NaSr2LaSe4 [P2/m], -0.5% biaxial strain in the (001) plane
functional: DFT (PBEsol)
volume: 28.4 Å³ per atom